DFT results

MACE-MPA-0 (machine-learned potential) predicts that molybdenum monoarsenide [P6₃/mmc] has a cell volume per atom of 16.0 Å3/atom.
r²SCAN predicts that PtNiGe2 [Pmc21] (+2.4% uniaxial strain along [010], other dimensions held) has a calculated band-gap energy of 0.00 eV.